Simulation summary

Formula & Symmetry & Case & Theory & Remark & Result \\
\hline
kotulskite (PdTe) & P63/mmc, hexagonal & (10-10) face, 14.4 Å film & SOGGA & - & surface energy σ 0.63 J/m2 \\
SrMgTiPt2 & I-4m2 & Ca substituting for Mg, 1 in 5 & OFR2 & doubtful: it includes the strain energy of another functional's geometry & substitution energy E_sub 0.74 eV \\
HfW3C4 & C2/m & (010) surface, 6.2 Å film & DFT (r2SCAN) & - & D(E) averaged from about 0.2 eV below to about 0.2 eV above EF 0.458 states/eV per atom \\
beta-W & - & point defect Mg_W (12-fold site), 1 in 32 & MS0 & doubtful: it includes the strain energy of another functional's geometry & substitution energy E_sub 1.87 eV \\
Ti2NbMoC4 (titanium niobium molybdenum carbide) & R-3m, rhombohedral & (11-20) face, 4.6 Å film & DFT (r2SCAN) & - & calculated Eg 0.00 eV \\
AgSbS2 & P-1 & Mn substituting for Ag (2-fold site), 1 in 8 & r²SCAN+rVV10 & - & total magnetic moment per cell 4 μ_B; max. atomic spin moment ms 4.232 μ_B \\
CsCo2Se2 (cesium cobalt selenide) & I4/mmm, tetragonal & point defect I_Se, 1 in 10 & hybrid DFT (HSE06) & doubtful: it includes the strain energy of another functional's geometry & substitution energy E_sub 0.23 eV \\
Hf2NiC (hafnium nickel carbide) & Cmcm, orthorhombic & (001) face, 5.1 Å film & hybrid DFT (HSE06) & - & D(E) averaged from about 0.2 eV below to about 0.2 eV above EF 0.550 states/eV per atom \\